Pt2CuSi6 [I4/mmm, #139] was studied in r2SCAN meta-GGA, where its cell volume per atom equals 15.5 A^3/atom.